Simulation summary

## Pd2AgCd3 (P4/mmm)
r²SCAN results
average Bader volume per Pd atom: 18.0 Å^3
average Bader volume per Ag atom: 19.2 Å^3
average Bader volume per Cd atom: 16.7 Å^3